{"compound": "1T-MnSe2", "method": "DFT-LDA", "net spin moment [μ_B/atom]": 0.77, "experiment": "MnSe2 (P-3m1): saturation moment per atom 1.3 μB (monolayer, film, approximate, MBE-grown on GaSe-seeded GaAs)"}
{"compound": "TaZrInAl", "space_group": "P4mm", "method": "RPA@r²SCAN", "formation energy per atom [eV per atom]": -0.23}
{"compound": "TmAl3", "space_group": "Pm-3m", "method": "WC", "net spin moment [μ_B/atom]": 0.31}
{"compound": "Y3Sc3Zn2N2", "space_group": "R-3m", "system": "1 + 1 superlattice", "method": "r²SCAN", "crystal density [g/cm^3]": 4.843, "avg. NN distance rNN [Å]": 2.464, "length of lattice vector a [Å]": 6.478, "unit-cell parameter c [Å]": 15.86, "average distance from Sc to its 2 nearest neighbors [Å]": 2.203, "average distance from Y to its 2 nearest neighbors [Å]": 2.384}
{"compound": "HfMn2P2", "space_group": "I4/mmm", "method": "LDA (VWN)", "N(E) within ~0.4 eV of EF [states/eV per atom]": 0.728}
{"compound": "SrLiIn2Sn", "space_group": "I4mm", "method": "r²SCAN", "crystal density [g/cm^3]": 5.520, "avg. NN distance rNN [Å]": 2.901, "length of lattice vector a [Å]": 4.613, "unit-cell parameter c [Å]": 12.52, "average distance from Li to its 5 nearest neighbors [Å]": 2.785}
{"compound": "K6OS2", "space_group": "P-3m1", "method": "MACE-MPA-0 (machine-learned potential)", "second-order elastic constant C44 [GPa]": 13.72, "highest Gamma-point phonon wavenumber of the calculated cell [cm⁻¹]": 287.1, "Voigt-Reuss-Hill Poisson ratio ν_VRH": 0.254, "aggregate compressional wave velocity VP [km s⁻¹]": 4.276, "S-wave velocity of the polycrystalline material [km s⁻¹]": 2.455, "θD from elastic constants [K]": 268.8}
{"compound": "K2InGaS4", "space_group": "P1", "system": "SL with (m, n) = (2, 2)", "method": "GGA-PBEsol", "V/N [A^3/atom]": 31.6}
{"compound": "Ta2WFe", "space_group": "P4/mmm", "method": "EAM (force field)", "bulk elastic modulus [GPa]": 184}
{"compound": "NaLiTiCrSe4", "space_group": "P2/m", "system": "SL with (m, n) = (1, 1)", "method": "MACE-MPA-0 (machine-learned potential)", "θD from elastic constants [K]": 293.4}
{"compound": "SnAt2", "system": "nanosheet, parallel bilayer, At-on-Sn stacking", "method": "HSE", "ionisation energy [eV]": 5.72}
{"compound": "MgSnO3", "space_group": "Cmcm", "method": "TPSS", "me* [m0]": 0.25}
{"compound": "SnPbBiSbO4Cl2", "space_group": "Amm2", "system": "SL with (m, n) = (1, 1)", "method": "GGA-PBEsol", "orientationally averaged effective hole mass (harmonic average) [m0]": 1.903}
{"compound": "AgInSeTe", "space_group": "R3m", "method": "r²SCAN", "V/N [A^3/atom]": 31.3}
{"compound": "Sr2LiAgIn4Sn2", "space_group": "Amm2", "system": "1 + 1 superlattice", "method": "r²SCAN+SOC", "formation energy per atom [eV per atom]": -0.46}
{"compound": "BaSrMg2P2H2", "space_group": "P3m1", "system": "SL with (m, n) = (2, 2)", "method": "DD-RSH-CAM", "calculated bandgap energy [eV]": 2.48}